First-principles data

compound, symmetry, method, lowest optical phonon at the zone centre (negative if imaginary) [cm⁻¹]
BaCdPb2, Amm2, GGA-PBEsol, 33.44